Computed values

GeCl4/TiN(100), clean surface (coverage 0.86 per nm², intact) was studied in vdW-DF2 (remark: partly dissociated, with a bond stretched by over 18%), where its shortest bond from adsorbate Cl to surface Ti equals 2.57 Å.